r2SCAN+rVV10 run on ZrBaTe₃ (space group Pnma, orthorhombic) finished: density = 6.06 g/cm^3, energy above the convex hull of competing phases = -2 meV/atom, cohesive energy of the solid = 4.63 eV per atom
r2SCAN meta-GGA run on SnGa₂Ir₂Li (space group P6₃/mmc, hexagonal) finished: density = 11.43 g/cm^3, energy above the convex hull of competing phases = 44 meV/atom, cohesive energy of the solid = 4.56 eV per atom, N(E_F) = 0.38 per eV per atom